{"formula": "NiZnS2", "sg": "C2/m", "xc": "DFT-PBEsol", "average of the 4 shortest interatomic distances from the Ni site [Å]": 2.188}
{"formula": "NiZnO2", "sg": "Cm", "xc": "DFT-PBEsol", "remark": "not the ground state", "average of the 4 shortest interatomic distances from the Ni site [Å]": 1.928}